DFT-r2SCAN gives cubic Nb3Mo (211) (Fm-3m) a surface energy per unit area of 2.72 J/m2.
DFT-r2SCAN gives orthorhombic MnFe2B4 (114) (Immm) a surface energy per unit area of 2.21 J/m2.
DFT-r2SCAN predicts that monoclinic La3Pt4In7 (001) (C2/m) has a surface energy per unit area of 0.93 J/m2.
DFT-r2SCAN predicts that tetragonal Mg4As2S (100) (I-42d) (remark: may be polar) has a surface energy per unit area of 0.80 J/m2.
DFT-r2SCAN predicts that the (001) surface of Hf4Co2In3Ga2 (P2/m) has a surface energy per unit area of 1.50 J/m2.
DFT-r2SCAN gives orthorhombic CuAlTeS (110) (I212121) a surface energy per unit area of 0.40 J/m2.
DFT-r2SCAN gives hexagonal Sc2NiSi3 (20-21) (P6/mmm) (nonmagnetic calculation) a surface energy per unit area of 1.33 J/m2.
DFT-r2SCAN gives cubic Ti4TaIr3 (111) (Im-3m) a surface energy per unit area of 2.65 J/m2.
DFT-r2SCAN predicts that the (110) surface of Mn3Fe (P1) has a surface energy per unit area of 1.92 J/m2.
DFT-PBEsol gives hexagonal Ti6GaSn (0001) (P-6m2) a surface energy per unit area of 1.90 J/m2.
r2SCAN+rVV10 predicts that cubic Nd3Se4 (110) (I-43d) has a surface energy per unit area of 0.89 J/m2.
DFT-r2SCAN predicts that tetragonal Mn4Fe3Al (104) (P4mm) has a surface energy per unit area of 1.88 J/m2.
DFT-r2SCAN gives monoclinic CsC2N5 (10-2) (C2/c) a surface energy per unit area of 0.10 J/m2.
DFT-r2SCAN predicts that trigonal BaMg17Zn18Se18S18 (10-10) (P3m1) has a surface energy per unit area of 0.44 J/m2.
DFT-r2SCAN predicts that triclinic MgZr6N (12-1) (P-1) has a surface energy per unit area of 1.54 J/m2.
DFT-r2SCAN gives the (01-15) surface of Y2Au2Zn15 (R-3m) a surface energy per unit area of 1.20 J/m2.